{"formula": "clean Si(111)-2×2 with adatoms", "case": "band of the Si-H stretch of SiH bonded to four Si (one mode per cell) at the reacting site after the step BH3(g) → BH2* + H* (at an adatom and the nearest rest atom (bare Si and bare Si)), 1.5 nm² cell", "xc": "r2SCAN+rVV10", "remark": "not checked against measurements; this method's intensities are noisy on Si and Ge, and weak ones by twofold or more; the product may have lower forms", "infrared band strength per cell for out-of-plane polarisation [km/mol]": 60}
{"formula": "(101)-oriented alpha-cristobalite SiO2 with 4.9 Q3 Si-OH surface sites per nm²", "case": "band of the rock of CH3 bonded to N (mixed with the rock of CH3 bonded to C; rock of CH2 bonded to C and N; the higher in wavenumber of 2 such; 3 modes per cell) at the reacting site after the step O-H* + Hf(NEtMe)4 → O-Hf(NEtMe)3* + HNEtMe, cell covering 1.6 square nanometres", "xc": "r2SCAN+rVV10", "remark": "not checked against measurements; the product may have lower forms", "infrared band strength per cell for out-of-plane polarisation [km/mol]": 4.1}